DFT results

compound, system, theory, remark, result
reaction Ru(dmpd)2* → Ru(CH₃C(CH₂)CHC(CH₂)CH₂)(dmpd)* + H* on Ru(101̄5) precovered with 5.9 CO per nm², "1.69 nm² cell, dmpd: 2,4-dimethylpentadienyl", rev-vdW-DF2, this method missed its lab check on clean surfaces' barriers, energy barrier for the surface reaction from the adsorbed initial state 0.34 eV
the gas-phase ion-pair formation e⁻ + Co(CF3)(CO)3 → Co(CO)3⁺ + CF3⁻ + e⁻, -, B2GP-PLYP-D3(BJ)//ωB97X-D3(BJ), not checked against measurements; a ground state's spin is unsure, thermodynamic threshold energy at 0 K 8.26 eV
clean m-HfO₂(1̄11), "one impact of a neutral 25 eV Ar atom, impact at θ_i = 55°, aimed 1.80 Å off Hf lying 1.2 Å below the top and 1.58 Å off O lying 0.4 Å below the top, slab held at 0 K", r²SCAN+rVV10 on r²SCAN geometries, "not checked against measurements; one trajectory, not a mean", "energy of the relaxed post-impact slab and all outgoing species at rest, relative to the initial slab plus the isolated projectile 1.42 eV"
bixbyite scandium oxide, "potassium atom occupying a scandium lattice site, lattice site of multiplicity 8 and Wyckoff letter a, bonded to 6 O, bond lengths averaging 2.12 Å", r²SCAN with HSE06 band edges, a further charge may be stable, most positive thermodynamically stable charge state 0.00 e; lowest stable charge state -2 e